Simulation summary

Pt<sub>6</sub>Ca<sub>2</sub>GeP in Pmmn by r2SCAN => unscreened intraband plasma energy 3.52 eV, smallest principal value of unscreened ħω_p 3.15 eV, lowest plasmon energy ħω_pl 11.59 eV, percentage of solar radiation absorbed by an opaque slab 40 %, daylight transmittance of a 10 nm film 26 %, width of the hyperbolic frequency range 0.00 eV
CuBa<sub>2</sub>AsP in Pmmn by r2SCAN+rVV10 => unscreened intraband plasma energy 2.31 eV, smallest principal value of unscreened ħω_p 0.98 eV, lowest plasmon energy ħω_pl 1.37 eV, width Δ(ħω) of the transparency band above the plasmon 0.00 eV, percentage of solar radiation absorbed by an opaque slab 66 %, daylight transmittance of a 10 nm film 51 %